First-principles data

According to DFT-PBE, the barium zirconium lead oxide Ba2ZrPbO6 in P4/mmm (remark: doubtful) has a hole effective mass (harmonic mean over directions) of 1.361 mₑ.
According to BLYP, MnZnPI in Cm (+1.5% biaxial strain in the (010) plane) has an average DOS within approximately ±0.4 eV of the Fermi level of 0.212 states/eV per atom and a highest spin magnetic moment among all atomic sites of 4.242 μ_B.
At the DFT-PBE level, a two-dimensional (2D) nanosheet of gallium selenide (GaSe) (uniaxial strain of -3% in the sheet plane, transverse to the shortest primitive vector) shows an ionization energy of 5.84 eV.
At the DFT (LDA) level, CdI2-type magnesium iodide in P-3m1 ((0001) biaxial strain, ε = -1%) shows a hole effective mass (harmonic mean over directions) of 0.585 mₑ, an E_strain of 1.246 meV/atom and an average in-plane normal stress (+ tensile, − compressive) of -0.652 GPa.